DFT results

| formula | symmetry | case | functional | remark | result | measured |
|---|---|---|---|---|---|---|
| Ni<sub>3</sub>PdCd<sub>8</sub> | Pm-3m | constrained to the Ni<sub>3</sub>PdIn<sub>8</sub> lattice | WC | doubtful | average DOS within approximately ±0.4 eV of the Fermi level 0.461 states/eV per atom | - |
| Ga<sub>2</sub>S<sub>3</sub> (gallium sesquisulfide) | Fddd | - | DFT (PBEsol) | doubtful | mean electronic dielectric constant ε<sub>∞</sub> 10.03; zero-frequency electronic refractive index (directional average) 3.167 | Ga2S3 (γ, F-43m): electronic permittivity = 5.8 (298 K, infrared reflectivity) |